Computed values

r2SCAN meta-GGA gives Ti₃MoNi (Cmcm, no. 63) an elastic stiffness C44 of 63.8 GPa, an elastic stiffness C55 of 93.4 GPa and an elastic stiffness C66 of 68.2 GPa. r2SCAN+rVV10 predicts that Tl₂Te₃ (C2/c, no. 15) has an elastic stiffness C44 of 8.2 GPa, an elastic stiffness C55 of 13.5 GPa, an elastic stiffness C66 of 10.0 GPa, an elastic stiffness C15 of -2.7 GPa, an elastic stiffness C25 of 0.2 GPa and an elastic stiffness C35 of -1.3 GPa.